DFT results

## gallium(III) nitride, H–In complex (H_i–In_Ga), charge +1, Cs symmetry
r2SCAN results
bond length H-N (at the defect): 1.028 Å
distance H···N (to the nearest acceptor that the defect's H faces): 2.233 Å
net spin moment: 0 μB

## H2SO4-mediated Si–O bond scission in the SiO2 model cluster SiF3-OSiH3 in water, 3 further explicit waters, etchant at 1 mol/L, its parts already together, associative path
LC-ωPBE-D3(BJ)/SMD//B3LYP-D4 results
remark: this method missed its lab check; in ωB97M-V/SMD it lies below a neighboring minimum, so is no barrier from that side
Gibbs energy of the first transition state relative to the separated reactants (Si-O forms, 25 °C): 41.6 kJ/mol
Gibbs energy of the second transition state relative to the separated reactants (H transfer, 25 °C): 58.4 kJ/mol

## amorphous InGaZnO4 (cooled at 270 K/ps), In atom (bonded to 5 O; 2.79 Å from the defect) at interstitial H (charge -1; as a hydroxyl; nearest metals In at 2.7 Å, In at 2.8 Å, Ga at 3.2 Å, In at 3.5 Å and Zn at 3.5 Å)
r2SCAN results
remark: not checked against measurements; a learned potential made the glass; it may ionize in a larger cell; metals trap two of the electrons, and in HSE06 such forms are almost never as stable as charge +1; without the cell's charged background, about 0.2 eV higher per unit of positive charge; with the core hole its sign may differ
initial-state In 1s binding-energy shift (relative to its element's mean in the defect-free film): -0.18 eV
initial-state In 1s binding-energy shift (relative to the same atom without the defect): 0.24 eV

## wurtzite Al0.67Sc0.33N with La on 8.33% of the cation sites, stress-free, one quasi-random Al28Sc16La4N48 cell, uniform polarization reversal through the layered hexagonal structure
HSE06 on r²SCAN+rVV10 geometries results
remark: not checked against measurements
switching barrier: 147.9 meV per formula unit

## Rh (Fm-3m), free-standing 1.76 nm thick (111) film, 8 atomic layers, with 8 H atoms/nm² adsorbed in an ordered layer on the top face, 300 K, current along [1-21]
PBEsol on rescaled r²SCAN geometries results
remark: not checked against measurements; functionals differ widely on its moments; for the clean film: the relaxation wasn't fully converged
ratio to the clean film's ballistic conductance (along the same crystal direction): 0.971

## crystalline Si3Ge (P-4m2) with 2.5×10²⁰ cm⁻³ of In impurities at 2.08% Ge-site occupancy, ordered alloy, periodic array of neutral dopants, at the undoped r2SCAN lattice, no spin-orbit coupling
TASK on r²SCAN geometries results
remark: the same calculation in HSE06 missed its lab check
optical effective mass of the holes: 0.302 m_e
unscreened plasma energy: 1.07 eV

## interstitial Pt in amorphous TiN, relaxed from the largest voids, mean over sites
RPBE on r²SCAN geometries results
remark: not checked against measurements; a learned potential made the glass; the glass settled further at some sites
solution energy (against bulk Pt): 0.59 eV

## CH3CH2CH2CH(ads) → CH3CH2CH2C(ads) + H(ads) on IrAl(110) with mixed Al/Ir termination
r²SCAN+rVV10//rev-vdW-DF2 results
remark: not checked against measurements
reaction energy (each species adsorbed separately): -0.57 eV

## decomposition of surface-bound Ni(PF3)2 to surface-bound Ni(PF3) and PF3 on silicon-terminated NiSi2(111)
harmonic transition-state theory on rev-vdW-DF2 results
remark: this method missed its lab check on barriers
log10 of the forward rate constant in s⁻¹ (200 °C): 2.5
log10 of the forward rate constant in s⁻¹ (300 °C): 4.3
log10 of the forward rate constant in s⁻¹ (400 °C): 5.5
log10 of the backward rate constant in s⁻¹ (300 °C, per site at unit coverages): 2.8

## a-HfO2 (6.7 OH/nm²), reaction [C4H7O2]* + HfCp(NMe2)3 → NMe2* + [C4H7O2]Hf(C5H5)(NMe2)2* (HfCp(NMe2)3 = (cyclopentadienyl)tris(dimethylamido)hafnium) at a full inhibitor layer of butanoic acid (bound by nPrCOOH + OH* → C4H7O2* + H2O; 5.0 per nm²), less one molecule per cell,, 1.19 nm² cell, gas at 10 Pa
transition-state theory on rev-vdW-DF2//r²SCAN+rVV10 results
remark: not checked against measurements; from a constrained structure, not a true saddle; one patch of a glass that a learned potential made; with estimated vibrations
log10 of the rate constant of the reaction from the adsorbed state in s⁻¹ (250 °C): -31.3

## gaseous MgH(OEt), name: ethoxohydridomagnesium
ωB97M-V//ωB97X-D3(BJ) results
change in the cation's energy on relaxing from the neutral's geometry: -0.41 eV

## gaseous ZrH2Cl2⁻, doublet, anion of: dichlorodihydridozirconium
ωB97X-D3(BJ) results
Zr-H distance (center to ligand): 1.898 Å
Zr-Cl distance (center to ligand): 2.436 Å
Cl-Zr-Cl angle: 131 degrees
Cl-Zr-H angle: 103 degrees
H-Zr-H angle: 115 degrees

## gaseous ScCl, name: scandium monochloride
ωB97M-V//ωB97X-D3(BJ) results
remark: not checked against measurements; a ground state's spin is unsure; spin-contaminated
adiabatic ionization energy: 6.47 eV
vertical electron affinity: 0.96 eV
adiabatic electron affinity: 1.10 eV

## pristine ruthenium (0001) substrate, F atom (bonded to C, and to Ru of the surface) of intact adsorbed CH3F, coverage 0.99 per nm²
PBEsol ΔSCF on r²SCAN+rVV10 geometries results
remark: not checked against measurements
core-level F 1s binding-energy shift (relative to F bonded to C in gaseous CH3F, after adding the adsorbate-free surface's work function): -1.53 eV

## Ba-substituted perovskite SrTiO3 (4 Ba on Sr sites per 8 formula units), one quasi-random cell, (110) film at +2% biaxial strain, space group Cc, pseudocubic axes a ≤ b, single domain at 0 K and fixed strain
r²SCAN+rVV10 with PBEsol's Born charges and ε∞ results
remark: this method missed its lab check; for one orientation of the dopants; the cell is polar, so this may be a frozen ferroelectric's response; omits the quantum motion that keeps real SrTiO3 non-polar
mean static permittivity: 60.7
static permittivity normal to the film: 71.1
static permittivity along a: 68.8
static permittivity along b: 68.8
static permittivity along c: 44.5

## a-SiO2 (4.1 OH/nm²), diethylzinc adsorbed on a full inhibitor layer of (dimethylamino)trimethylsilane (bound by SiMe3(NMe2) + H* → SiC3H9* + C2H7N; 2.8 per nm²), 1.45 nm² cell
rev-vdW-DF2//r²SCAN+rVV10 results
remark: not checked against measurements; one patch of a glass that a learned potential made; the slab has a lower form
molecular adsorption energy (negative if bound): -0.45 eV